{"compound": "Si–Si1−xGex (x = 0.625) heterointerface on Si0.375Ge0.625(001)", "method": "HSE06+SOC", "conduction band offset Ec(Si0.375Ge0.625) − Ec(Si) [eV]": 0.561, "valence band offset Ev(Si) − Ev(Si0.375Ge0.625) [eV]": -0.334, "calculated energy gap of Si [eV]": 0.711, "calculated energy gap of Si0.375Ge0.625 [eV]": 0.938}
{"compound": "P-62m TaN(10-11) on P-3m1 SiTe2(01-11)", "method": "r2SCAN+rVV10", "interfacial work of separation [J m⁻²]": 1.74, "shortest nearest-neighbor distance across the interface [Å]": 1.74, "contact potential difference Φ(TaN) − Φ(SiTe2) [eV]": -0.794}
{"compound": "perovskite CaSnO3(010)/tetragonal CuAlS2(101) stack", "method": "r2SCAN+rVV10 with HSE06 band edges", "valence band offset Ev(CaSnO3) − Ev(CuAlS2) [eV]": -2.55, "conduction band offset Ec(CaSnO3) − Ec(CuAlS2) [eV]": -1.48}
{"compound": "rhombohedral InSe(0001) covered by fluorite CaF2(111), coincidence cell 2", "method": "r2SCAN+rVV10", "interfacial work of separation [J m⁻²]": 0.213, "shortest nearest-neighbor distance across the interface [Å]": 3.00, "interface dipole potential step ΔV [eV]": -0.0655}
{"compound": "cubic LaRu2(110) covered by orthorhombic Ru4Si3(001)", "method": "r2SCAN+rVV10", "interfacial work of separation [J m⁻²]": 4.65, "shortest nearest-neighbor distance across the interface [Å]": 2.40, "contact potential difference Φ(Ru4Si3) − Φ(LaRu2) [eV]": 0.994}
{"compound": "Ge/Al0.9375Ga0.0625As on GaAs(110)", "method": "HSE06+SOC", "valence band offset Ev(Ge) − Ev(Al0.9375Ga0.0625As) [eV]": 1.21, "calculated energy gap of Ge [eV]": 0.711, "calculated energy gap of Al0.9375Ga0.0625As [eV]": 1.96}
{"compound": "cubic PbSe(100) covered by hexagonal Mg(10-10)", "method": "r2SCAN+rVV10", "shortest nearest-neighbor distance across the interface [Å]": 2.80, "interface dipole potential step ΔV [eV]": 0.0164}
{"compound": "β-AlxIn1−xGaO3 (x = 0.75)–β-Ga2O3 heterointerface on β-Al0.75In0.25GaO3(001)", "method": "a dielectric-dependent hybrid+SOC", "remark": "this method failed a lab check: barrier for holes", "valence band offset Ev(β-Al0.75In0.25GaO3) − Ev(β-Ga2O3) [eV]": -0.0292}